Calculated properties

In-doped 4H-SiC (P6₃mc, 0.781% of Si sites substituted, 3.8×10²⁰ cm⁻³), periodic array of neutral dopants, hexagonal site next to 4 C, undoped r2SCAN lattice, site symmetry 3m by r2SCAN (remark: not checked against measurements; another form is close in energy, and other methods may prefer it) => average bond length around In 2.126 angstrom, smallest interatomic separation between In and its nearest neighbors (NN) 2.113 angstrom, longest In nearest-neighbor bond length 2.130 angstrom, off-site displacement of the indium atom 0.02 angstrom, spin magnetic moment per dopant atom 0.44 μ_B, mean undoped-host bond length at the substitution site 1.888 angstrom